Simulation summary

| compound | case | functional | remark | Gibbs energy of the reactant complex relative to the separated reactants (25 °C) [kJ/mol] | Gibbs energy of the first transition state relative to the separated reactants (Ge-Cl forms and H transfer, 25 °C) [kJ/mol] | Gibbs energy of the first intermediate relative to the separated reactants (adduct, 25 °C) [kJ/mol] | Gibbs energy of the second intermediate relative to the separated reactants (adduct, 25 °C) [kJ/mol] | Gibbs energy of the second transition state relative to the separated reactants (Ge-O breaks, 25 °C) [kJ/mol] | Gibbs energy of the product complex relative to the separated reactants (25 °C) [kJ/mol] |
|---|---|---|---|---|---|---|---|---|---|
| HCl-mediated Ge–O bond scission in the GeO2 model cluster Ge(OGeH3)2(OH)-OGeH3 in water | 3 additional explicit water molecules, 1 M preassociated etchant, associative pathway | ωB97M-V/C-PCM//B3LYP-D4 | this method missed its lab check | 15.3 | 9.4 | 6.7 | 7.5 | 17.6 | 18.1 |